orthorhombic AlInN2(110) [wurtzite (10-10)]/tetragonal Bi2O2Se(112) interface
functional: r2SCAN+rVV10 with HSE06 band edges
valence offset (film less substrate): -0.496 eV
conduction offset (film less substrate): 1.07 eV

AgAlTe2 (I-42d)
functional: r2SCAN
shear modulus: 17 GPa
Young's modulus: 47 GPa

cubic Ar(111)/rhombohedral GeSb2Te4(0001) interface
functional: r2SCAN+rVV10
work of separation: 0.121 J/m²
shortest distance across: 3.94 Å
interface dipole: -0.0772 eV

Fm-3m Ag(111) on P43212 SiO2(001), fit 2
functional: r2SCAN+rVV10
shortest distance across: 2.22 Å